First-principles data

## surface reaction CH₂CHCCH₂* + O* ⟶ CH₂CCHCH* + OH* on the Ru(10-15) slab
r2SCAN+rVV10//rev-vdW-DF2 results
remark: the same calculation in rev-vdW-DF2 missed its lab check
barrier height from the separately adsorbed reactants: 1.56 eV

## Si dangling bond (backed by one Ge, one O and one Si) near the interface of HfO₂/SiO₂ on Si₀.₇₅Ge₀.₂₅(001) strained to Si, 0.6 Å into the Si0.75Ge0.25 from interface 1, the upper (001) face of Si0.75Ge0.25 against SiO2, total charge +1, reaction: Si-H + H on an anion → bare Si + H2
HISS results
remark: one path at one site in one model; the same calculation in HSE06 missed its lab check
reverse energy barrier: 0.24 eV

## HCN adsorbate on Al₃Ta(110), Al-terminated
r2SCAN+rVV10//rev-vdW-DF2 results
remark: the same calculation in rev-vdW-DF2 missed its lab check on binding energies
free energy of adsorption with harmonic vibrational contributions at 200 °C and 10 Pa: -0.13 eV
free energy of adsorption with harmonic vibrational contributions at 300 °C and 10 Pa: 0.13 eV
free energy of adsorption with harmonic vibrational contributions at 400 °C and 10 Pa: 0.39 eV

## pristine CoSi₂(111) terminated by a complete Si–Co–Si triple layer, C atom (in CF; bonded to F, and to 2 Si and 2 Co of the surface) of reacted CF2 (split into CF (on Co and Si) and F (on Si)), coverage 0.91 per nm²
PBEsol ΔSCF on r2SCAN+rVV10 geometries results
remark: its lab check passed, but had no case like this; other products may be lower
C 1s core-level binding energy (CLBE, Fermi-level reference, aligned to one measured peak): 284.90 eV

## adsorbed MoOBr on β-phase Mo₂N(001) with a mixed Mo–N termination
r2SCAN+rVV10//rev-vdW-DF2 results
remark: the same calculation in rev-vdW-DF2 missed its lab check
adsorption energy ΔE_ads (exothermic negative): -5.99 eV
formation energy relative to Mo(s), HBr(g), H₂O(g) and H₂(g): -2.79 eV

## cubic diamond (C), S substitutional (SC), neutral
r2SCAN + T-matrix and Boltzmann transport results
remark: this method missed its lab check
n_defect for a 10% reduction in κL at room temperature: 9.4e+17 cm^-3
n_defect for a 50% reduction in κL at room temperature: 1.3e+19 cm^-3

## ZrC (Fm-3m), slip by 1/6[-1-12] on the (111) plane
r²SCAN results
remark: not checked against measurements
maximum restoring stress, relaxation along the plane normal only: 24.09 GPa
GSFE at full slip (normal relaxation only): 2759 mJ/m²

## substitutional tin on an tantalum site in a-Ta₂N, mean over sites
PBEsol on r2SCAN geometries results
remark: not checked against measurements; a learned potential made the glass; only 1 site gave a value; sites were chosen for an easy hop of the host's atom
defect-pair binding energy with a neighbouring V_Ta (positive: attractive, negative: repulsive): 1.02 eV
barrier to jump into a neighbouring Ta vacancy: 0.30 eV
vacancy-hop activation energy relative to Ta self-diffusion (migration barrier difference minus binding energy): -1.30 eV

## interstitial hydrogen in low-density amorphous InGaZnO₄ (5.53 g/cm³), charge -1, with H bonded to Zn at 1.71 Å, In at 1.89 Å, and 2.46 Å from the nearest O
r²SCAN results
remark: a learned potential made the glass; this method's wavenumbers just missed their lab check
harmonic ν_max of H: 1422 cm-1
net Bader charge of H: -0.43 e

## the reaction H2O* → OH* + H* on Si-terminated NiSi2(111)
r2SCAN+rVV10//rev-vdW-DF2 results
remark: not checked against measurements
reaction energy with each species adsorbed separately: -1.35 eV

## orthorhombic CuS (Cmcm), r2SCAN structure, axes a < b < c
HSE results
areal ballistic conductance for transport normal to the (001) plane: 0.142 ×10¹⁵ S/m²
areal ballistic conductance for transport normal to the (100) plane: 0.427 ×10¹⁵ S/m²
areal ballistic conductance for transport normal to the (010) plane: 0.417 ×10¹⁵ S/m²
areal ballistic conductance for transport normal to the (110) plane: 0.418 ×10¹⁵ S/m²
areal ballistic conductance for transport normal to the (101) plane: 0.417 ×10¹⁵ S/m²
areal ballistic conductance for transport normal to the (011) plane: 0.391 ×10¹⁵ S/m²

## ZnO (P63mc) with F on 1.39% of the O sites (5.9×10²⁰ cm⁻³), periodic array of neutral dopants, at the undoped r2SCAN lattice
r²SCAN results
remark: not checked against measurements
mean linear strain ε_lin if the fixed-cell constraint were released: 0.136 %
relative change in lattice parameter c on relaxing the cell: 0.176 %
lattice strain perpendicular to the c axis upon cell relaxation: 0.116 %
linear lattice strain per unit dopant concentration: 2.31 Å3
calculated change in Eg due only to the lattice strain from the dopants: -0.007 eV

## Ti–Rb pair (neutral atoms, isolated), lowest electronic state found, classical scattering by the repulsive part of the potential, Ti striking Rb at rest, by laboratory energy
scalar-relativistic r2SCAN results
remark: not checked against measurements
Sn at 156 eV: 303 eV Å²
Sn at 468 eV: 541 eV Å²
Sn at 1560 eV: 913 eV Å²
Sn at 4680 eV: 1330 eV Å²

## transition state of the gas-phase reaction Ru(chd)(CO)2 + Si(NH2)4 → RuH(NHSi(NH2)3)(chd)(CO)2, singlet path; second reactant: a molecular model of an amino group; surface modeled: silicon nitride; chd: 1,3-cyclohexadiene
ωB97X-D3(BJ) results
H-N distance (breaking bond): 1.63 Å
Mayer bond order of the breaking H–N bond: 0.23
Ru···H separation in the nascent bond: 1.59 Å
Mayer bond order of the forming Ru-H bond: 0.62
Ru···N separation in the nascent bond: 2.15 Å
Mayer bond order of the forming Ru-N bond: 0.55

## aqueous cleavage of the B-O bond of [B(OH)F2-OSiH3]⁻ (a cluster model of borosilicate glass) by water, 3 further explicit waters, in pure water, dissociative path
r2SCAN-D4/SMD//B3LYP-D4 results
remark: this method missed its lab check; rough, as its top isn't a saddle
ΔG‡(25 °C, largest rise from reactants or any earlier minimum): 90.6 kJ/mol
log10 of the per-bond transition state theory rate in s⁻¹ at 25 °C in pure H2O: -3.1

## bare m-HfO₂(001) surface, etch step (*Cl)3(*O)(*OH)HfCl → the surface without it + HfCl4(g) (HfCl4 leaving; once the site has reacted with 4 HCl), 1.06 nm² cell
rev-vdW-DF2//r2SCAN+rVV10 results
remark: not checked against measurements; the surface is metastable, as it has a lower form
net reaction energy after product desorption: 1.15 eV
desorption energy (E_des) of the gas-phase product: 2.24 eV

## Si(100)-(2×1), with one Cl on each dimer atom, reaction Cl* + Si2H6 → H* + SiH2(SiH3)Cl, 1.18 nm² cell, gas at 10 Pa
transition-state theory on optB88-vdW//r2SCAN+rVV10 results
remark: r2SCAN+rVV10 missed its lab check on sticking probabilities; a lower, reacted state exists
base-10 logarithm of the per-site net rate in s⁻¹ at 150 °C, assuming no competing reactions: -13.9
base-10 logarithm of the per-site net rate in s⁻¹ at 250 °C, assuming no competing reactions: -11.2
base-10 logarithm of the per-site net rate in s⁻¹ at 350 °C, assuming no competing reactions: -9.3
base-10 logarithm of the per-site net rate in s⁻¹ at 450 °C, assuming no competing reactions: -7.9

## protonolysis reaction Ir(CH₂CHCH₂)(CO)₃(g) + N₂H₄(g) → Ir(NH₂NH)(CO)₃(g) + CH₃CHCH₂(g)
PBE0-D3(BJ)//ωB97X-D3(BJ) results
remark: the same calculation in ωB97M-V missed its lab check on transition metals' reaction enthalpies
298 K reaction enthalpy: 27.5 kJ/mol

## isolated system of two neutral nickel atoms, lowest electronic state found, relative to the separate atoms
scalar-relativistic r2SCAN results
remark: not checked against measurements
pair interaction energy at an interatomic distance of 2 Å: -2.049 eV

## wurtzite AlN alloyed with Mg and Hf at 16.7% and 16.7% of the cation sites, respectively, stress-free, one quasi-random Al32Mg8Hf8N48 cell, uniform polarization reversal through the layered hexagonal structure
HSE06 on r2SCAN+rVV10 geometries results
remark: not checked against measurements
barrier height for polarization switching: 99.6 meV per formula unit

## RuAl2 (I4/mmm)
r2SCAN + Boltzmann transport with electron-phonon scattering results
remark: this method missed its lab check; its Fermi surface is small, so slight doping could change this greatly; it has a gap, or nearly one, in some functional, so may be no metal
ρph along the a axis at 295 K: 118 uOhm cm
phonon-limited electrical resistivity along c at 295 K: 58.0 uOhm cm
phonon-limited resistivity 3/Tr(σ) at 295 K: 87.7 uOhm cm
carrier mean free path of the electrons at 295 K, as the ρλ product over the electron-phonon resistivity: 43.1 nm

## amorphous Si₂N₂O surface terminated with 1.7 NH₂, 3.4 OH and 3.4 NH groups per nm², reaction Ru(tmm)(CO)3 → Ru(tmm)(CO)2* + CO (Ru(tmm)(CO)3 = tricarbonyl(trimethylenemethane)ruthenium), 1.18 nm² cell
r2SCAN+rVV10 results
remark: not checked against measurements; its edge-sharing tetrahedra may be unusually reactive; one patch of a glass that a learned potential made; the slab has a lower form
energy of the adsorbed products relative to the separated reactants: 0.55 eV
ΔEr for non-interacting reactants going to non-interacting products: 0.80 eV
product desorption energy: 0.25 eV

## TiN (Fm-3m), in tension along [110], other stresses relaxed
r²SCAN results
remark: past the first instability in r2SCAN
length of the most stretched Ti–N bond at 15% tensile strain: 2.248 Å
length of the most stretched Ti–N bond at 17.5% tensile strain: 2.275 Å
length of the most stretched Ti–N bond at 20% tensile strain: 2.301 Å
length of the most stretched Ti–N bond at 22.5% tensile strain: 2.326 Å
length of the most stretched Ti–N bond at 25% tensile strain: 2.354 Å
length of the most stretched Ti–N bond at 27.5% tensile strain: 2.382 Å

## reaction Ti(C6H6)* → Ti* + C6H6* on Si-terminated C54-TiSi2(111)
r2SCAN+rVV10//rev-vdW-DF2 results
remark: the same calculation in rev-vdW-DF2 missed its lab check; only an estimate, as no saddle converged
activation energy (Ea) relative to the adsorbed reactant state: 1.54 eV

## unsaturated bond on a Ge atom bonded to three O atoms, close to the interface of GeO₂ on Ge(001), 3.6 Å into the amorphous GeO2 from interface 2
HSE results
remark: one site in one model; shallow levels aren't counted
thermodynamically stable charge state with the Fermi level at the Ge valence band maximum: 1 e
equilibrium charge state at EF = EC in Ge: -1 e

## L21 Ni₂NbSn, r2SCAN structure
LAK + Boltzmann transport with a constant relaxation time results
remark: the same calculation in r2SCAN missed its lab check on Hall coefficients for a constant mean free path; the lattice has imaginary phonons at 295 K in one or more functionals
weak-field ordinary Hall coefficient at 295 K: -2.77 ×10⁻¹⁰ m³/C

## aqueous species SiH₂F–GeH₃, before any attack on the bond shown by the dash
B3LYP-D4/C-PCM results
d(Si–Ge) for the bond to the leaving group: 2.388 Å

## Al (Fm-3m), freestanding 2.99-nm-thick (111)-oriented thin film, 13 atomic layers
r²SCAN results
Fermi-level DOS per atom: 0.335 states/(eV atom)

## wurtzite GaN alloyed with Mg and W at 6.25% and 2.08% of the cation sites, respectively, stress-free, one quasi-random Ga44Mg3WN48 cell
LDA results
remark: not checked against measurements
c-axis longitudinal speed of sound under open-circuit conditions: 7.79 km/s

## ZnO (P6₃mc), In substituting for Zn at an IDB*-type inversion domain boundary on (10-10), charge +1
PBEsol on r2SCAN geometries results
remark: not checked against measurements
E_seg at the site nearest the fault plane, negative for binding: 0.011 eV
E_seg at the most stable site near the fault, negative for binding: -0.028 eV

## Cl on O's site in amorphous In-Ga-Zn oxide (In:Ga:Zn = 1:1:4), Fermi level at the conduction band minimum, against ½Cl2 and ½O2
HSE results
remark: a learned potential made the glass; not checked against measurements; some of its traps are shallow in r2SCAN, and may ionise in a larger cell
σ of the defect formation energy E^f over all sampled sites for q = -1: 0.61 eV

## gas-phase reaction SiH3Me → SiH2Me + H
ωB97M(2)//PBE0-D3(BJ) results
bond dissociation energy at 298 K (as an enthalpy): 389.9 kJ/mol